DFT results

Ir1 Si2 Ta1 (010) (space group Pmn2<sub>1</sub>), film 11.2 angstroms in thickness; revPBE; density of states within about 0.2 eV of the Fermi level: 0.627 states/eV per atom
Ga2 N1 P1 (11-20) (space group P3m1), film 7.0 angstroms in thickness; DFT (PBEsol); mean distance to the nearest neighbour: 1.998 Å; distance between the film's outermost nuclei: 6.348 Å; shortest distance between two atoms: 1.853 Å